DFT results

crystal	system	theory	remark	isotropic hyperfine interaction constant of the ¹⁷O nucleus [MHz]	smallest-magnitude principal component of the oxygen-17 hyperfine interaction [MHz]	¹⁷O hyperfine tensor eigenvalue of second-largest magnitude [MHz]	¹⁷O hyperfine principal value (largest in magnitude) [MHz]
amorphous indium gallium zinc oxide with an atomic ratio of In:Ga:Zn = 1:3:6	O atom (neighbours Ga at 1.89 Å (which has 3 O), Zn at 1.96 Å (4 O), Zn at 2.10 Å (4 O), In at 2.20 Å (5 O); H at 2.17 Å; 1.71 Å from the defect) at an O vacancy holding one H (charge 0; as H on metal; the missing O was bonded to 1 In, 2 Ga and 1 Zn; nearest metals Zn at 1.7 Å, Ga at 1.9 Å, Ga at 2.3 Å, In at 2.7 Å and Ga at 3.2 Å)	DFT-r2SCAN	not checked against measurements; a learned potential made the glass; it may ionize in a larger cell; this form is never the stable one in HSE06	-76.0	-63.0	-63.0	-101